* melt-quenched amorphous InGaZnO₄ (quench rate 3 K/ps), Zn atom (neighbours O at 1.80, 1.85 and 1.99 Å; nearest metal Zn at 2.85 Å; 2.4 Å from the defect) at an O vacancy (charge +2; the missing O was bonded to 2 In, 1 Ga and 1 Zn; nearest metals In at 2.3 Å, Zn at 2.4 Å, In at 2.4 Å, Ga at 2.7 Å and Zn at 3.2 Å): r2SCAN ΔSCF (remark: not checked against measurements; a learned potential made the glass; without the cell's charged background, about 0.2 eV higher per unit of positive charge) Zn 2p XPS binding energy shift vs. the mean over Zn atoms in the defect-free film 1.09 eV